LaCuBi2 (space group P4/nmm), (001) surface by the study of adsorption in BEEF-vdW (on RPBE's structures) → BEEF-vdW ensemble spread of the H* binding energy 0.08 eV